DFT results

With DFT-PBEsol, we obtain for rock-salt AlN with 12.5% Si substitution and 4.17% compensating cation vacancies (both per cation site) (fully relaxed, single Al₄₀Si₆N₄₈ SQS) (remark: not checked against measurements) a lattice parameter a of 4.024 Å.
Calculations on an O atom (bonded to 2 In and 1 Ga at 1.80 to 2.24 Å) in amorphous In-Ga-Zn-O (In:Ga:Zn = 1:3:2) (sample 4, generated by quenching, no defect introduced) with HSE06 on r2SCAN geometries (remark: such values missed their lab check; a learned potential made the glass) yield a ¹⁷O NMR quadrupolar coupling parameter C_Q of 5.57 MHz.
With r2SCAN-D4//ωB97X-D3(BJ), we obtain for the gas-phase dissociation TiF3(NMe2) → TiF2(NMe2) + F (remark: not checked against measurements) an energy required to break the bond at T = 0 K of 6.07 eV.
With r2SCAN-D4/SMD//B3LYP-D4, we obtain for the wet-etch step in which aqueous F⁻ breaks the Ge-Si bond of the SiGe cluster model GeH(SiH₃)(OH)-SiH₃ (3 additional explicit water molecules, 1 M etchant, direct pathway without adduct formation) (remark: this method missed its lab check; ωB97M-V's barriers for Ge and SiGe are far above those from measured etch rates) a Gibbs energy of activation at 25 °C taken as the largest increase from the reactants or any preceding minimum of 134.8 kJ/mol and a common logarithm of the transition-state theory (TST) rate per bond per second in 1 molar etchant at 25 °C of -10.8.
Calculations on gaseous MoO2Cl(OtBu)⁺ (doublet, cation of: (tert-butoxo)chlorodioxomolybdenum) with ωB97X-D3(BJ) yield a shortest distance from the central molybdenum atom to a ligand oxygen atom of 1.651 Å, a longest centre–ligand distance r_max(Mo–O) of 1.969 Å, a R_Mo–Cl of 2.215 Å, a minimum Cl-Mo-O angle of 112 deg, a largest chlorine–molybdenum–oxygen bond angle of 113 deg and a θ_min(O–Mo–O) of 106 deg.
Calculations on gaseous ReCl4 with ωB97X-D3(BJ) yield an electric dipole magnitude of 0.00 D.
Calculations on the reaction BH2F* → BH2* + F* on Ru(0001) with RPBE//rev-vdW-DF2 yield a transition-state energy relative to the gas-phase reactant of -0.15 eV.
Calculations on N on O's site in amorphous InGaZnO4 (cooled at 3 K/ps) (at an O site originally bonded to Ga at 1.88 Å, Zn at 2.02 Å, Zn at 2.10 Å, In at 2.29 Å) with HSE06 (relaxed in HSE06) (remark: a learned potential made the glass; not checked against measurements, and a related check on crystals missed; one site in one model; includes a lasting rearrangement of the glass) yield a correlation energy U including structural relaxation of -0.62 eV.
With DD-r2SCAN, we obtain for the As_Si–In_Si pair in silicon (ground-state configuration in each charge state) a minimum principal component of the elastic dipole tensor for q = 0 (positive = expansive) of 7.9 eV, a P2 (q = 0), elastic dipole tensor eigenvalue with P1 ≤ P2 ≤ P3 (positive for expansion) of 8.5 eV and a maximum eigenvalue of the elastic dipole tensor Pij for q = 0 (positive = expansive) of 8.5 eV.
Calculations on a cluster of 4 Ir atoms on the bare (0001) surface of α-Al₂O₃ (putative global minimum, unreacted with the surface) with DFT-PBEsol (remark: the same calculation in r2SCAN+rVV10 missed its lab check; the flat form isn't level) yield an Eb/n relative to isolated adatoms (positive = attractive) of 2.78 eV, a reaction energy for cluster(N) → cluster(N−1) + isolated adatom, all adsorbed of 4.13 eV, an energy per atom above the bulk-metal reference of 3.08 eV, an average binding energy per atom of the supported cluster, free-atom reference (positive = bound) of 5.30 eV and an energy cost of dividing into two surface-bound clusters with 2 and 2 atoms of 4.04 eV.
Calculations on H₃PO₄-mediated W–O bond scission in the WO₃ model cluster WO₂(OH)-OWO₂OH in water (microsolvated by 3 additional H2O, etchant at 1 M, associative route (new group binds the metal first), not the lowest identified) with LC-ωPBE-D3(BJ)/SMD//B3LYP-D4 (remark: this method missed its lab check; the metal has fewer neighbors than in many solids, so may react far more easily than its film; the metal may hold too few waters; ωB97M-V's barriers on metals are below measured ones; forms with a further bridge, which can be much lower, were left out) yield a Gibbs energy of activation at 25 °C taken as the largest increase from the reactants or any preceding minimum of 39.0 kJ/mol.
With harmonic transition-state theory on RPBE//rev-vdW-DF2, we obtain for the reaction Al(CH3CH(CH2)CH3)3* → Al(CH3CH(CH2)CH3)2* + CH3CH(CH2)CH3* on Al-terminated θ-CuAl2(001) (remark: no saddle, as the path falls straight to the products; the reactant is unbound in this method, so this means little) a log10(k1/s⁻¹), forward step, T = 200 °C of 9.2, a log10(k1/s⁻¹), forward step, T = 300 °C of 9.7 and a log10(k1/s⁻¹), forward step, T = 400 °C of 10.1.
Calculations on As substituting for one Ir atom at a depth of 3.5 Å in Si-terminated IrSi(011) (crystal axes b, a, c in order of increasing length) with r2SCAN+rVV10 on rescaled rev-vdW-DF2 geometries (remark: the same calculation in rev-vdW-DF2 missed its lab check on pure metals; a whole plane shifted sideways, so it may depend on the slab's size) yield an E_form(As_Ir) with respect to AsH₃(g) − 3/2 H₂(g) and solid Ir of 1.86 eV.
Calculations on He interstitial at the (1/2)⟨110⟩ dislocation of 60° character in rhodium metal in Fm3̄m, #225 (1/2⟨110⟩(111) slip system, dislocation line along ⟨110⟩, one defect every 8.0 Å along the dislocation) with DFT-PBEsol (remark: the same calculation in r2SCAN missed its lab check in other metals) yield a defect–dislocation binding energy, positive for attraction of 1.63 eV.
With harmonic transition-state theory on RPBE//rev-vdW-DF2, we obtain for the reaction TiCpN* → TiN* + (Cp)* on N/Ti-terminated TiN(100) a log10(k1/s⁻¹), forward step, T = 200 °C of -7.8, a log10(k1/s⁻¹), forward step, T = 300 °C of -4.2, a log10(k1/s⁻¹), forward step, T = 400 °C of -1.6 and a log10 of the backward rate constant in site⁻¹ s⁻¹ at 300 °C and unit coverages of 11.1.
Calculations on near-interface trivalent silicon (two Si back bonds, one O back bond), Al₂O₃ on Si(001) (0.6 Å into the Si from interface 1, the upper (001) face of Si against Al2O3, total charge 0, reaction: Si-H + H′2 → Si-H′ + HH′) with HSE06 + transition-state theory with a kT/h prefactor (remark: one path at one site in one model; this method missed its lab check) yield a log10 of the ZPE-corrected forward rate constant in s⁻¹ at 125 °C of -13.4, a log10 of the ZPE-corrected forward rate constant in s⁻¹ at 400 °C of -2.4, a log10 kr (s⁻¹, ZPE-corrected, T = 125 °C) of -13.4 and a log10 kr (s⁻¹, ZPE-corrected, T = 400 °C) of -2.4.
Calculations on Ru5 cluster on Ta(110) (putative global minimum, unreacted with the surface) with DFT-PBEsol (remark: the same calculation in r2SCAN+rVV10 missed its lab check) yield an Eb/n relative to isolated adatoms (positive = attractive) of -0.06 eV, a reaction energy for cluster(N) → cluster(N−1) + isolated adatom, all adsorbed of -0.07 eV, an energy per atom above the bulk-metal reference of 0.09 eV, an average binding energy per atom of the supported cluster, free-atom reference (positive = bound) of 7.67 eV and an energy cost of dividing into two surface-bound clusters with 3 and 2 atoms of 0.14 eV.
Calculations on H_i near the Si₃N₄/Al₀.₂₅Ga₀.₇₅N interface, both polar faces of Al₀.₂₅Ga₀.₇₅N (1.7 Å into the amorphous Si3N4 from interface 1, the metal face, (0001), of Al0.25Ga0.75N against Si3N4, bonded to 1 N at charge +1, bonded to 1 Ga at charge -1, Fermi level at the VBM of Al0.25Ga0.75N, against H2 molecules) with DFT-r2SCAN (remark: one site in one model; not checked against measurements) yield a formation energy (q = -1) of 2.83 eV.
With DFT-PBEsol, we obtain for gallium(III) nitride in P6₃mc, #186 (wurtzite-type, stretched along [21̄1̄3] with transverse and shear stresses relaxed to zero) a true stress at 1% tensile strain of 2.66 GPa, a true stress at 2.5% tensile strain of 6.54 GPa, a true stress at 5% tensile strain of 12.8 GPa, a true stress at 7.5% tensile strain of 18.5 GPa, a true stress at 10% tensile strain of 23.7 GPa and a true stress at 12.5% tensile strain of 28.2 GPa.
With r2SCAN+rVV10, we obtain for a free-standing (110) film of 6 cation layers cut from tetragonal (P42/nmc) ZrO2 (indexed on a 3.6 × 3.6 × 5.2 Å cell, with 4 H2O taken up on each face per 26 Å² cell) (remark: this method missed its lab check) a γ_surf (mean of both faces, relative to the crystal and free H2O at 0 K) of -1.1 J/m^2 and a reaction energy per H₂O taken up by the bare film (negative if exothermic) of -1.355 eV.
With RPBE on rescaled r2SCAN geometries, we obtain for H bound to a monovacancy in gold in Fm3̄m, #225 (equilibrated vacancies, P_H₂ = 1 bar, provided no compound phase forms) (remark: not checked against measurements) a log10 of the hydrogen solubility (atoms per host atom) at 100 °C of -15.5, a log10 of the hydrogen solubility (atoms per host atom) at 400 °C of -9.7 and a log10 of the hydrogen solubility (atoms per host atom) at 800 °C of -6.9.
Calculations on a pair of neutral Ru and I atoms in vacuum (pair energy minus the sum of the isolated-atom energies, lowest state found) with scalar-relativistic LDA (remark: not checked against measurements) yield a potential energy of interaction with the atoms 2.4 Å apart of -3.825 eV.
With DFT-r2SCAN, we obtain for a Ga atom (bonded to 4 O; 2.48 Å from the defect) at interstitial H (charge -1; as a hydroxyl; nearest metals Ga at 2.5 Å, Ga at 2.5 Å, Ga at 2.8 Å, Ga at 3.0 Å and Ga at 3.0 Å) in Ga₂O₃ (amorphous) (remark: such values missed their lab check; a learned potential made the glass; metals trap two of the electrons, and in HSE06 such forms are almost never as stable as charge +1; includes a lasting rearrangement of the glass) a ⁷¹Ga C_Q of -11.8 MHz and an electric-field-gradient (EFG) asymmetry η of 0.26.
With LAK on r2SCAN geometries, we obtain for an In atom (bonded to 5 O at 2.08 to 2.18 Å) in amorphous indium zinc oxide with an atomic In:Zn ratio of 1:1 (sample 2, generated by quenching, no defect introduced) (remark: such values missed their lab check, which had only other elements; a learned potential made the glass; the sign means little, as η is near 1) a C_Q(¹¹⁵In) of 181 MHz.
Calculations on the reaction Mo(C6H6)2 → Mo(C6H6)* + C6H6 on AlN(0001) with 75% of the surface Al atoms bearing NH₂ and 25% bearing NH₃ (1.00 nm² periodic slab model) with optB88-vdW//r2SCAN+rVV10 (remark: r2SCAN+rVV10 missed its lab check on barriers; a lower path may exist; from a constrained structure, not a true saddle; the polar slab has an unscreened field) yield an activation barrier from the adsorbed state of 1.82 eV.
With HSE06-D3(BJ) on r2SCAN+rVV10 geometries, we obtain for one Ne atom on free-standing monolayer 1H-WSe2 with two Se vacancies, one in each face and as close as they can be (at the top of the permeation barrier) (remark: bonds of the sheet break open; new bonds form within the sheet) a calculated Eg at Γ (79-atom periodic sheet) of 0.83 eV.
Calculations on a pair of neutral Al and Ar atoms in vacuum (lowest electronic state identified) with scalar-relativistic r2SCAN yield a HOMO energy at 1.5 Å of -2.55 eV, a HOMO energy at 1.6 Å of -2.62 eV, a HOMO energy at 1.8 Å of -2.74 eV, a HOMO energy at 2 Å of -2.84 eV, a HOMO energy at 2.2 Å of -2.92 eV and a HOMO energy at 2.4 Å of -3.00 eV.
Calculations on polar orthorhombic ZrO₂ (space group Pca2_1) with 12.5% of the cations replaced by Y and 12.5% by Ta (no applied stress, random alloy modelled by one Zr₂₄Y₄Ta₄O₆₄ SQS, single-domain, axis convention: 1 the longest axis, 3 parallel to P on the fluorite-referenced branch) with DFT-r2SCAN (remark: not checked against measurements) yield an elastic constant C11 of 298 GPa, an elastic constant C22 of 367 GPa, an elastic constant C33 of 356 GPa, an elastic constant C23 of 117 GPa, an elastic constant C13 of 83 GPa and an elastic constant C12 of 113 GPa.
With DFT-PBEsol, we obtain for tetragonal (P42/nmc) HfO2 with Al on 12.5% of the cation sites and compensating vacancies on 3.12% of the O sites, with the dopants clustered on neighbouring sites (variable-cell relaxation to zero stress, Hf₂₈Al₄O₆₂ supercell) (remark: the same calculation in r2SCAN+rVV10 missed its lab check; the tetragonal cell is distorted, and is tetragonal only on average) a relative energy with respect to the ferroelectric Pca2_1 phase of -0.7 meV per formula unit.
Calculations on an O atom (of a hydroxyl; neighbours Ga at 1.88 Å (which has 4 O), Ga at 1.99 Å (5 O); H at 0.974 Å; 0.97 Å from the defect) at an O vacancy holding two H (charge +2; as one H on metal and a hydroxyl; the missing O was bonded to 3 Ga; nearest metals Ga at 1.8 Å, Ga at 1.9 Å, Ga at 2.2 Å, Ga at 3.4 Å and Ga at 3.7 Å) in amorphous Ga-Zn oxide (Ga:Zn = 5:1) with DFT-r2SCAN (remark: such values missed their lab check; a learned potential made the glass) yield a ¹⁷O NMR quadrupolar coupling parameter C_Q of -6.47 MHz and an electric-field-gradient (EFG) asymmetry η of 0.64.
Calculations on an S atom (in O2S; bonded to 2 O) of reacted SO2Cl2 (split into O2S (on Cu) and 2 × Cl (on Cu)) on bare Cu(111) slab (θ = 1.14 nm⁻²) with PBEsol ΔSCF on r2SCAN+rVV10 geometries (remark: its lab check passed, but had no case like this; other products may be lower) yield a S 2p3/2 BE (vs. EF, one-point calibration to experiment) of 163.83 eV.
With DFT-r2SCAN, we obtain for the Al_N defect in vanadium mononitride in P6̄m2, #187 (Δμi ≤ 0 and vacancy E_f ≥ 0 as the only bounds on the rich limits, no limits from other compounds) (remark: not checked against measurements; a structure wasn't relaxed in its final electronic state) a solution energy of Al under V-rich conditions, relative to bulk Al of 7.08 eV and a solution energy of Al under N-rich conditions, relative to bulk Al of 9.79 eV.